Computed values

Task: estimate the r2SCAN result for SrAu₄Cd₂ (101) in I4/mmm (outermost layer half a layer of Sr, subsurface Cd).
Answer: specific surface energy 0.9 J m-2

Task: estimate the r2SCAN result for Sc₂RuSi₂ (201̄) in C2/m (outermost layer Sc, subsurface Si).
Answer: specific surface energy 1.3 J m-2

Task: estimate the r2SCAN result for the (011) surface of Ca3Zn9Al2 in Immm (ending in half a plane of Zn over Zn and CaZnAl).
Answer: specific surface energy 1.0 J m-2

Task: estimate the r2SCAN result for monoclinic HfMo₂O₈ (001) in C2/c (outermost layer O, subsurface O and O).
Answer: specific surface energy 0.6 J m-2

Task: estimate the r2SCAN result for BaMgTe₂O₇ (010) in Ama2 (outermost layer Ba, subsurface 2 O).
Answer: specific surface energy 0.5 J m-2

Task: estimate the r²SCAN+rVV10 result for rhombohedral YOCl (0001) (outermost layer Cl, subsurface Y).
Answer: specific surface energy 0.1 J m-2

Task: estimate the r²SCAN+rVV10 result for K₂MgCl₄ (001) in I4/mmm (outermost layer Cl, subsurface K).
Answer: specific surface energy 0.2 J m-2

Q: What does r2SCAN give for the (101) surface of scheelite-type LuVO4 in I41/a (ending in Lu over O)?
A: The specific surface energy is 1.1 J m-2.

Q: What does r2SCAN give for hexagonal PtSn (101̄0) (outermost layer Sn, subsurface 2 Pt)?
A: The specific surface energy is 1.0 J m-2.

Task: estimate the r²SCAN+rVV10 result for C₁₂H₁₂F₄O₈Zn (011̄) in P1̄ (outermost layer half a layer of H, subsurface H).
Answer: specific surface energy 0.1 J m-2

Task: estimate the r2SCAN result for the (10-12) surface of SrAgP in P63/mmc (ending in AgP over 2 Sr).
Answer: specific surface energy 0.8 J m-2

Q: What does r2SCAN give for FeB-type HfSi (001) in Pnma (outermost layer HfSi, subsurface HfSi)?
A: The specific surface energy is 2.0 J m-2.

Q: What does r2SCAN give for SmCu₄Ag (100) in F4̄3m (outermost layer half a layer of Ag, subsurface 2 Cu)?
A: The specific surface energy is 1.4 J m-2.

Task: estimate the r2SCAN result for the (010) surface of SrB4S7 in Pmn21 (ending in 2 S over SrB2S).
Answer: specific surface energy 0.4 J m-2

Q: What does r2SCAN give for K₄MgW₃O₁₂ (010) in P1̄ (outermost layer O, subsurface K)?
A: The specific surface energy is 0.2 J m-2.

Task: estimate the r2SCAN result for LaTaGe₃ (101̄0) in P6₃/mmc (outermost layer Ge, subsurface La).
Answer: specific surface energy 1.0 J m-2